First-principles data

Calculations on the band of the bend of OH bonded to Si (the higher in wavenumber of 2 such; one mode per cell) at the reacting site before the step Hf-O-H* + ZnEt2 → Hf-O-ZnEt* + C2H6 (earlier: HfCl4 binds at O-H and loses Cl as HCl, then H2O replaces the grafted group's Cl with OH, releasing HCl (three times)) on Q³ α-cristobalite SiO2(101) surface (4.9 SiOH nm⁻²) (1.6 nm² cell) with DFT (PBEsol) (remark: not checked against measurements) yield an infrared intensity (per cell, field normal to the surface) of 21 km/mol.